First-principles data

According to DFT-PBEsol, interstitial Si in alpha-Al2O3 (R-3c) (charge +4) has a Si–O distance to the 6 nearest O neighbors of 1.78 Å, a Si–O bond-stretching force constant (6 nearest O neighbours) of 7.0 eV/Å², a Si–Al distance to the 2 nearest Al neighbors of 2.33 Å and a Si–Al bond-stretching force constant (2 nearest Al neighbours) of 12.8 eV/Å².